Simulation summary

PW91 predicts that ZrSe2 (zirconium diselenide) [P21/c] (remark: doubtful: it includes the strain energy of another functional's geometry) has an E − E(P42/nmc) of -161.8 meV per atom.